* Ag3Cu4Al5 in Cmm2, orthorhombic: GGA-PBEsol unit-cell edge length a 4.830 Å, b-axis lattice constant 8.422 Å, lattice parameter c 8.762 Å, crystallographic density D_x 6.641 g/cm³, average nearest-neighbor distance ⟨d_NN⟩ 2.524 Å, minimum first-shell distance around Al 2.470 Å